Calculated properties

When PbGe7 (space group Pmm2) is calculated with PET-MAD-S 1.6 (machine-learned potential) (remark: without LO-TO splitting), the highest zone-center phonon is 274 cm-1.
When Ni3Zn3GaBi (space group Amm2) is calculated with GGA-PBEsol, the density of states within about 0.2 eV of the Fermi level is 0.475 states/eV per atom.
We ran GGA-PBE on a free-standing 2D crystal of InGaTe₂ (remark: without LO-TO splitting) and found that its highest zone-center phonon is 238 cm-1.
We ran PBE+D3(BJ) on SnBi2Sb2Te7 (space group P-3m1) (at 1 GPa) and found that its lattice constant a is 4.323 Å, its lattice constant c is 23.39 Å, its density is 7.341 g/cm³, its mean distance to the nearest neighbour is 3.060 Å, its shortest distance from Te to its first shell of neighbours is 3.010 Å and its longest distance from Te to its first shell of neighbours is 3.229 Å.
When wurtzite SiGe (-1.6% isotropic strain within the (0001) plane) is calculated with GGA-PBEsol, the strain normal to the (0001) plane is 0.510 %.
We ran rigid-ion Morse (force field) on Sr₂TiSnO₆ (space group P4/mmm) (at 4 GPa) and found that its volume is 12.5 Å³/atom.
We ran GGA-PBE on a free-standing 2D crystal of VReS₄ and found that its hole mass (harmonic mean over directions) is 3.029 m_e.
When CaGe2 (space group P63mc) (+1% biaxial strain in the (0001) plane) is calculated with GGA-PBE, the density of states within about 0.2 eV of the Fermi level is 0.119 states/eV per atom, the energy relative to the unstrained cell is 1.610 meV/atom and the mean in-plane stress, positive in tension is 1.044 GPa.
When Lu₂IrCoC₂ (space group Pmmm) is calculated with MACE-MPA-0 (machine-learned potential) (remark: without LO-TO splitting), the highest zone-center phonon is 843 cm-1.
When a free-standing 2D crystal of WMoTe₄ is calculated with PBE0@PBE, the calculated smallest direct gap is 2.207 eV.
We ran PET-OMat-S (machine-learned potential) on TiTaRu2 (space group P4/mmm) and found that its shear modulus (Hill average) is 74.87 GPa, its Young's modulus (Hill average) is 202.2 GPa, its elastic constant C11 is 329.4 GPa, its elastic constant C12 is 154.5 GPa, its elastic constant C13 is 192.1 GPa and its elastic constant C33 is 292.3 GPa.
When HfRhGe (space group P6̄2m) (+0.75% isotropic strain within the (0001) plane) is calculated with PET-OMAD-S (machine-learned potential), the volume is 16.1 Å³/atom.
When AgScNb₂O₇ (space group I4̄m2) (at 2.5 GPa) is calculated with r2SCAN0, the calculated band gap is 2.87 eV.
We ran GGA-PBE on SbGa₂P₂As (space group Imm2) (-3% isotropic strain within the (100) plane) and found that its lattice constant a is 3.989 Å, its lattice constant b is 13.69 Å, its lattice constant c is 5.014 Å, its density is 4.830 g/cm³, its mean distance to the nearest neighbour is 2.419 Å and its shortest distance from P to its first shell of neighbours is 2.320 Å.
We ran GGA-PBE on Ti₄C₃N (space group R3̄m) (+0.75% isotropic strain within the (0001) plane) and found that its strain normal to the (0001) plane is -0.358 %.
We ran GGA-PBE on TaMo₅N₆ (space group C2/m) (+1% isotropic strain within the (001) plane) and found that its density of states within about 0.4 eV of the Fermi level is 0.413 states/eV per atom.